Computed values

Compound; Symmetry; Theory; Remark; top zone-centre optical mode [cm-1]
MnFe3PdPt5; Pmm2; DFT (PBEsol); "not the ground state; without LO-TO splitting"; 240